DFT results

Task: estimate the r²SCAN+rVV10 result for LiAlGe(110) (F-43m) covered by HfO$_{2}$(100) (P4$_{2}$/nmc).
Answer: work of separation 1.40 J/m², shortest distance across 1.76 Å and interface dipole -1.99 eV

Task: estimate the r²SCAN+rVV10 result for Sr$_{2}$GeSe$_{4}$(010) (Ama2) covered by Ni$_{2}$Si(001) (Pnma) (remark: this method failed a lab check: work of separation).
Answer: work of separation 1.05 J/m²

Q: What does r²SCAN+rVV10 give for AlP(110) (F-43m) covered by FeSi(110) (P2$_{1}$3)?
A: The work of separation is 2.09 J/m², the shortest distance across is 2.26 Å and the interface dipole is 0.874 eV.

Q: What does r²SCAN+rVV10 give for TaN(100) (Fm-3m) covered by Hf$_{2}$Te(001) (C2/m)?
A: The work of separation is 1.39 J/m², the shortest distance across is 2.21 Å and the contact potential is 0.375 eV.

Q: What does r²SCAN+rVV10 give for I4/mmm NbPd3(112) on Pm-3m FeNi3(110), fit 2?
A: The work of separation is 4.24 J/m², the shortest distance across is 2.44 Å and the contact potential is 0.523 eV.

Q: What does r²SCAN+rVV10 give for NdHg(110) (Pm-3m) covered by LaSn$_{3}$(110) (Pm-3m)?
A: The work of separation is 1.76 J/m², the shortest distance across is 3.03 Å and the contact potential is 0.797 eV.

Q: What does r²SCAN+rVV10 give for P63/mmc MoTe2(0001) on F-43m GaSb(110)?
A: The work of separation is 0.238 J/m², the shortest distance across is 3.74 Å and the interface dipole is 0.00920 eV.

Q: What does r²SCAN+rVV10 give for R-3m PtCoO2(01-12) on Cmce BaB2Se6(001) (remark: this method failed a lab check: work of separation)?
A: The work of separation is 0.777 J/m².

Q: What does r²SCAN+rVV10 give for Ga$_{2}$O$_{3}$(0001) (R-3c) covered by SrO(100) (Fm-3m), fit 2?
A: The work of separation is 1.57 J/m², the shortest distance across is 1.86 Å and the interface dipole is -1.22 eV.

Task: estimate the r²SCAN+rVV10 result for CdO(100) (Fm-3m) covered by PtSn$_{2}$(111) (Fm-3m) (remark: this method failed a lab check: work of separation).
Answer: work of separation 0.930 J/m²

Q: What does r²SCAN+rVV10 give for As$_{2}$Se$_{3}$(010) (P2$_{1}$/c) covered by TaB$_{2}$(10-11) (P6/mmm) (remark: this method failed a lab check: work of separation)?
A: The work of separation is 0.961 J/m².

Q: What does r²SCAN+rVV10 give for Pb$_{2}$ZrTiO$_{6}$(110) (I4mm) [perovskite (100)] covered by Bi$_{2}$Al$_{4}$O$_{9}$(001) (Pbam)?
A: The work of separation is 1.01 J/m², the shortest distance across is 2.11 Å and the interface dipole is -0.0631 eV.

Task: estimate the r²SCAN+rVV10 result for Bi$_{2}$Se$_{3}$(0001) (R-3m) covered by FeSe$_{2}$(010) (Pnnm).
Answer: work of separation 0.337 J/m², shortest distance across 3.20 Å and interface dipole 0.144 eV

Q: What does r²SCAN+rVV10 give for CaCN$_{2}$(01-12) (R-3m) covered by GdAlO$_{3}$(001) (Pnma)?
A: The work of separation is 1.60 J/m², the shortest distance across is 2.22 Å and the interface dipole is 1.02 eV.

Q: What does r²SCAN+rVV10 give for InAs(111)A (F-43m) covered by Au(111) (Fm-3m) (remark: this method failed a lab check: work of separation)?
A: The work of separation is 1.37 J/m².

Task: estimate the r²SCAN+rVV10 result for Tl(10-10) (P6$_{3}$/mmc) covered by Pt(100) (Fm-3m).
Answer: work of separation 2.92 J/m², shortest distance across 2.75 Å and contact potential 2.27 eV

Q: What does r²SCAN+rVV10 give for InNbO$_{4}$(010) (P2/c) covered by MnF$_{2}$(100) (P4$_{2}$/mnm)?
A: The work of separation is 0.891 J/m², the shortest distance across is 2.07 Å and the interface dipole is 0.958 eV.

Q: What does r²SCAN+rVV10 give for La$_{2}$O$_{3}$(01-11) (P-3m1) covered by Al(110) (Fm-3m) (remark: this method failed a lab check: work of separation)?
A: The work of separation is 1.09 J/m².

Task: estimate the r²SCAN+rVV10 result for NbB(111) (Cmcm) covered by TaB(111) (Cmcm).
Answer: work of separation 7.12 J/m², shortest distance across 1.89 Å and contact potential 0.190 eV

Task: estimate the r²SCAN+rVV10 result for BeS(110) (F-43m) covered by C(0001) (P6$_{3}$/mmc) (remark: this method failed a lab check: work of separation).
Answer: work of separation 0.264 J/m²

Q: What does r²SCAN+rVV10 give for MgMoN$_{2}$(10-12) (P6$_{3}$/mmc) covered by LaS(100) (Fm-3m) (remark: this method failed a lab check: work of separation)?
A: The work of separation is 1.74 J/m².

Q: What does r²SCAN+rVV10 give for Fm-3m BaF2(111) on P-3m1 ZrSe2(0001)?
A: The work of separation is 0.239 J/m², the shortest distance across is 3.01 Å and the interface dipole is -0.102 eV.

Task: estimate the r²SCAN+rVV10 result for MoTe$_{2}$(001) (P2$_{1}$/m) covered by ThTe(111) (Pm-3m), fit 2.
Answer: work of separation 1.35 J/m², shortest distance across 2.99 Å and contact potential -1.58 eV

Q: What does r²SCAN+rVV10 give for TiN(001) bonded to TaN-terminated ε-TaN-structured TaN(0001)?
A: The work of separation is 2.09 J/m², the work of adhesion (at most twice the metal's surface energy) is 2.09 J/m², the contact angle is 79.9 degrees and the spacing is 2.09 Å.